First-principles data

TaAl3 in No. 139, D0₂₂, (001)[110] shear, other stress components relaxed / RPBE (remark: the same calculation in r2SCAN missed its lab check; in r2SCAN an instability sets in before the peak) / τ_ideal (true shear stress, first peak) 14.8 GPa
W in No. 223, A15-type structure, fully relaxed shear deformation in the (001)[010] system / r2SCAN meta-GGA (remark: this method missed its lab check) / τ_ideal (true shear stress, first peak) 23.8 GPa / ratio of ideal shear strength to shear modulus 0.220
GaAs in No. 216, ordered substitutional alloy with Si occupying 1/8 of the Ga sites, F-43m Ga7SiAs8 cell, zero net charge, (111)[11-2] shear deformation with all other strains free to relax / GGA-PBEsol (remark: not checked against measurements; another distortion may set in much earlier; earlier instabilities weren't tested) / τ_ideal (true shear stress, first peak) 4.09 GPa / engineering shear strain γm corresponding to the stress maximum 35 % / change in ideal shear strength relative to the pure host -18.8 %
AlN in No. 186, ordered substitutional alloy with B occupying 1/4 of the Al sites, wurtzite-derived Al3BN4 supercell, neutral, Cm, B in whole (0001) planes, under (10-10)[-12-10] shear, other stress components fully relaxed / r2SCAN meta-GGA (remark: not checked against measurements; the cell distorts with no load, and only one orientation of that was followed; B has broken a bond, so the cell is no longer wurtzite; earlier instabilities weren't tested) / τ_ideal (true shear stress, first peak) 12.3 GPa / engineering shear strain γm corresponding to the stress maximum 21 % / change in ideal shear strength relative to the pure host -38.0 %
Ag in No. 225, pure shear stress on the (001) plane in the [110] direction / r2SCAN meta-GGA (remark: this method missed its lab check; in r2SCAN an instability sets in before the peak) / τ_ideal (true shear stress, first peak) 4.64 GPa / ratio of ideal shear strength to shear modulus 0.112
Mo2C in No. 60, ζ-Fe2N-type, a shortest and b longest, slip plane (010), shear direction [100], other stresses zero / RPBE (remark: the same calculation in r2SCAN missed its lab check; in r2SCAN an instability sets in before the peak) / τ_ideal (true shear stress, first peak) 25.1 GPa
Si2N2O in Cmc21, sinoite structure, axes c < b < a, in shear on (001) along [010], other stresses relaxed / HSE06 on r²SCAN geometries (remark: the same calculation in r2SCAN missed its lab check) / theoretical shear strength estimated at the r2SCAN peak-stress strain 24.0 GPa
MoS2 in No. 194, 2H, (0001)[1-100] shear, all other stress components relaxed / optB88-vdW (remark: the same calculation in r2SCAN+rVV10 missed its lab check) / τ_ideal (true shear stress, first peak) 0.48 GPa